{"compound": "bare W(110)", "system": "ordered monolayer of the amine C6H7N (R-NH2 → RNH2*, R = phenyl), 3.54 molecules per nm², 1 per cell", "method": "rev-vdW-DF2", "mean number of bonds to the surface [per molecule]": 1, "bond length from the molecule's N to the surface's W [Å]": 2.33}
{"compound": "α-cristobalite SiO2(101) (4.9 single silanols/nm²)", "system": "ordered monolayer of the aminosilane C11H19NSi (O-H* + R-SiMe2(NMe2) → O-SiMe2R* + HNMe2, R = benzyl), 2.45 molecules per nm², 2 per cell", "method": "rev-vdW-DF2", "mean number of bonds to the surface [per molecule]": 1, "mean bond length from the molecule's Si to the surface's O [Å]": 1.69}
{"compound": "bare TiN(100)", "system": "ordered monolayer of the phosphonic acid C12H11O3P (R-PO(OH)2 → RPO3H* + ½ H2, R = biphenyl-4-yl), 3.74 molecules per nm², 1 per cell", "method": "rev-vdW-DF2", "mean number of bonds to the surface [per molecule]": 2, "mean bond length from the molecule's O to the surface's Ti [Å]": 2.08}
{"compound": "bare Cu(111)", "system": "ordered monolayer of the phosphonic acid C12H11O3P (R-PO(OH)2 → RPO3H* + ½ H2, R = biphenyl-4-yl), 4.55 molecules per nm², 2 per cell", "method": "rev-vdW-DF2", "mean number of bonds to the surface [per molecule]": 3, "mean bond length from the molecule's O to the surface's Cu [Å]": 2.20}
{"compound": "bare anatase TiO2(101)", "system": "ordered monolayer of the thiol C2H6S (R-SH → RS* + H*, R = ethyl, H* on a surface anion), 2.58 molecules per nm², 1 per cell", "method": "rev-vdW-DF2", "remark": "protons moved, so the layer isn't quite the equation's product", "mean number of bonds to the surface [per molecule]": 1, "bond length from the molecule's S to the surface's Ti [Å]": 2.74}
{"compound": "pristine (0001) facet of Ru", "system": "ordered monolayer of the phosphonic acid C6H7O3P (R-PO(OH)2 → RPO3H* + ½ H2, R = phenyl), 3.97 molecules per nm², 2 per cell", "method": "rev-vdW-DF2", "mean number of bonds to the surface [per molecule]": 3, "mean bond length from the molecule's O to the surface's Ru [Å]": 2.23}
{"compound": "bare Co(0001)", "system": "ordered monolayer of the carboxylic acid C3H6O2 (R-COOH → RCOO* + ½ H2, R = ethyl), 4.76 molecules per nm², 1 per cell", "method": "rev-vdW-DF2", "mean number of bonds to the surface [per molecule]": 2, "mean bond length from the molecule's O to the surface's Co [Å]": 1.97}
{"compound": "bare monoclinic ZrO2(-111) substrate", "system": "ordered monolayer of the thiol C6H6S (R-SH → RS* + H*, R = phenyl, H* on a surface anion), 4.51 molecules per nm², 2 per cell", "method": "rev-vdW-DF2", "remark": "protons moved, so the layer isn't quite the equation's product", "mean number of bonds to the surface [per molecule]": 1, "mean bond length from the molecule's S to the surface's Zr [Å]": 2.71}
{"compound": "bare monoclinic HfO2(001) substrate", "system": "ordered monolayer of the carboxylic acid C3H6O2 (R-COOH → RCOO* + H*, R = ethyl, H* on a surface anion), 3.79 molecules per nm², 1 per cell", "method": "rev-vdW-DF2", "remark": "includes a rearrangement of the surface", "mean number of bonds to the surface [per molecule]": 3, "mean bond length from the molecule's O to the surface's Hf [Å]": 2.34}
{"compound": "alpha-phase Al2O3 with a clean exposed (0001) plane", "system": "ordered monolayer of the thiol C12H10S (R-SH → RS* + H*, R = biphenyl-4-yl, H* on a surface anion), 2.56 molecules per nm², 1 per cell", "method": "rev-vdW-DF2", "mean number of bonds to the surface [per molecule]": 1, "bond length from the molecule's S to the surface's Al [Å]": 2.28}
{"compound": "pristine (110) facet of Mo", "system": "ordered monolayer of the carboxylic acid C7H6O2 (R-COOH → RCOO* + ½ H2, R = phenyl), 3.58 molecules per nm², 1 per cell", "method": "rev-vdW-DF2", "remark": "a carboxylate has bent over, and binds through its carbon too", "mean number of bonds to the surface [per molecule]": 8, "mean bond length from the molecule's O to the surface's Mo [Å]": 2.22, "mean bond length from the molecule's C to the surface's Mo [Å]": 2.51}